First-principles data

With r2SCAN+rVV10 + harmonic transition-state theory on rescaled rev-vdW-DF2 geometries and vibrations, we obtain for inward diffusion of P at the Si-terminated ZrSi2(021) surface (axes c < a < b, 1.6 P atoms/nm², from its most stable site on the surface to that up to 2.58 Å deep) (remark: not checked against measurements; rough, as the saddle is mainly a motion of other atoms; the saddle leads to a state with a displaced host atom) a rate constant at 200 °C expressed as log₁₀(k/s⁻¹) of -33.0, a rate constant at 300 °C expressed as log₁₀(k/s⁻¹) of -25.1 and a rate constant at 400 °C expressed as log₁₀(k/s⁻¹) of -19.5.